Calculated properties

compound  space group  case  functional  remark  result
α-cristobalite SiO2(101) with 4.9 single silanols per nm²  -  band of the symmetric Si-C stretch of CH3 bonded to Si (mixed with the motion of the slab's own bonds; symmetric Si-O stretch of O bonded to two Si; one mode per cell) at the reacting site after the step O-H* + SiMe3(OEt) → O-SiMe2(OEt)* + CH4, 1.6 nm² cell  DFT-PBEsol  such values missed their lab check in r2SCAN+rVV10; the product may have lower forms; less sure, as it couples to atoms that were held  wave number (harmonic) 595 cm^-1
(0001)-oriented β-Si₃N₄ with 6.0 NH₂ and 6.0 NH surface species per nm²  -  band of the symmetric N-H stretch of hydrogen-bonded NH2 bonded to Ru and Si (one mode per cell) at the reacting site after the step Ru(dmbd)(CO)3 → Ru(dmbd)(CO)2* + CO (dmbd = 2,3-dimethylbutadiene), 1.5 nm² cell  r2SCAN+rVV10  such values missed their lab check in r2SCAN+rVV10; the product may have lower forms  wave number (harmonic) 3375 cm^-1; harmonic frequency with H replaced by D 2447 cm^-1
otherwise clean Si(001)-2×1  -  band of the bend of SnH bonded to three Si (2 modes per cell) at the reacting site before the step H* + H* → H2(g) (at the two atoms of one dimer (Si-H and Sn-H)), 2.4 nm² cell  r2SCAN+rVV10  -  intensity-weighted centroid of the harmonic frequencies 460 cm^-1; harmonic frequency with H replaced by D 327 cm^-1
a-InGaZnO₄ (6.9 OH/nm²)  -  band of the Si-H stretch of SiH2 bonded to two O (2 modes per cell) at the reacting site after the step O-SiH2(NHtBu)* + H2O → O-SiH2(OH)* + tBuNH2 (earlier: SiH2(NHtBu)2 binds at O-H and loses NHtBu as tBuNH2), 1.2 nm² cell  r2SCAN+rVV10  such values missed their lab check in r2SCAN+rVV10; one small patch, and a learned potential made the glass; the product may have lower forms  intensity-weighted centroid of the harmonic frequencies 2222 cm^-1; Morse-estimated fundamental ν_01 2146 cm^-1; harmonic frequency with H replaced by D 1598 cm^-1
bare Ir(111)  -  band of the symmetric Ir-C stretch of CH bonded to two C and Ir (one mode per cell) at the reacting site after the step RuCp2 → Ru(C5H5)* + C5H5*, 1.0 nm² cell  DFT-PBEsol  such values missed their lab check in r2SCAN+rVV10; the product may have lower forms  wave number (harmonic) 388 cm^-1
gallium nitride (GaN)  -  P_N–V_N center, charge +3, Cs symmetry, local vibrational mode: the 3rd highest of 3, in a phonon gap  HSE06 at r2SCAN's lattice  its lab check passed, but had no case like this  wave number within the harmonic approximation 421 cm^-1
(OH + H)/AlN(10-10) at full coverage (one OH atop each surface Al, one H atop each surface N)  -  band of the bend of NH bonded to three Al (the higher in wavenumber of 2 such; one mode per cell) at the reacting site before the step O-H* + MoO2Cl2 → O-MoO2Cl* + HCl, 0.9 nm² cell  DFT-PBEsol  -  wave number (harmonic) 999 cm^-1
magnesium oxide (MgO)  -  B_Mg–N_O center, charge -2, C4v symmetry, local vibrational mode: the only one, mainly a stretch of B-N  PBEsol at r2SCAN's lattice  its lab check passed, but had no case like this  wave number within the harmonic approximation 1349 cm^-1
CuAu-I ordered InGaAs₂  P-4m2  Si_In–V_In center, In and Ga in alternate (001) planes (the real alloy is mostly random), charge -1, Cs symmetry, local vibrational mode: the highest of 3  DFT (r2SCAN)  a nearby empty level may soften the modes too much  wave number within the harmonic approximation 362 cm^-1; vibrational wavenumber in the harmonic approximation using a cell with 64 sites and a single k point 357 cm^-1; harmonic frequency with the defect's ²⁸Si replaced by ³⁰Si 352 cm^-1
HfO₂(-111) (monoclinic, hydroxylated, terminal OH 2.3/nm², bridging OH 2.3/nm²)  -  band of the antisymmetric Hf-O stretch of O bonded to three Hf (mixed with the skeletal bend at Hf bonded to seven O; antisymmetric Hf-O stretch of O bonded to two Hf; one mode per cell) at the reacting site before the step (O)2HfCl2* + H2O → (O)2HfCl(OH)* + HCl (earlier: HfCl4 binds at O-H and loses Cl as HCl, then the grafted group loses Cl as HCl to another O-H), 1.3 nm² cell  DFT-PBEsol  such values missed their lab check in r2SCAN+rVV10; less sure, as it couples to atoms that were held  wave number (harmonic) 608 cm^-1
Cu(110) with no preadsorbed species  -  band of the antisymmetric N-C stretch of CH3 bonded to N (mixed with the rock of CH3 bonded to N; one mode per cell) at the reacting site after the step SiMe3(NMe2) → SiMe3* + NMe2*, 1.1 nm² cell  r2SCAN+rVV10  such values missed their lab check in r2SCAN+rVV10; the product may have lower forms  wave number (harmonic) 1143 cm^-1
bare Mo(110)  -  band of the up-and-down vibration of H bonded to three Mo (mixed with the in-plane vibration of H bonded to three Mo; the higher in wavenumber of 2 such; one mode per cell) at the reacting site after the step SiH3* → SiH2* + H* (earlier: SiH4 dissociates at its bond to H), 1.1 nm² cell  r2SCAN+rVV10  such values missed their lab check in r2SCAN+rVV10; the product may have lower forms  wave number (harmonic) 1187 cm^-1; harmonic frequency with H replaced by D 843 cm^-1
cubic BAs  F-43m  vacancy of As next to interstitial H, charge +1, C3v symmetry, local vibrational mode: the 2nd highest of 3 found about its light atoms, a bend or wag of H across its bond to B, 2-fold degenerate  HSE06 at r2SCAN's lattice  -  vibrational wavenumber in the harmonic approximation using a cell with 64 sites and a single k point 876 cm^-1
wurtzite beryllium oxide  -  V_Be–Hᵢ center, charge 0, C1 symmetry, local vibrational mode: the only one, mainly a stretch of O-H  HSE06 at r2SCAN's lattice  -  wave number within the harmonic approximation 3364 cm^-1
gallium phosphide (GaP)  -  point defect Hᵢ, charge +1, C3v symmetry, local vibrational mode: the highest of 4, mainly a stretch of P-H  RPBE at r2SCAN's lattice  rough, as the stretch pulls hard on its neighbours  vibrational wavenumber in the harmonic approximation using a cell with 64 sites and a single k point 2369 cm^-1
hydroxyl-terminated α-Al₂O₃(0001) (15.3 μ-OH/nm²)  -  band of the antisymmetric deformation of CH3 bonded to Si (6 modes per cell) at the reacting site before the step O-SiMe3* + ZnEt2 → O-ZnEt* + SiMe3Et (earlier: SiMe3(NMe2) binds at O-H and loses NMe2 as HNMe2), 1.4 nm² cell  DFT-PBEsol  such values missed their lab check in r2SCAN+rVV10  intensity-weighted centroid of the harmonic frequencies 1419 cm^-1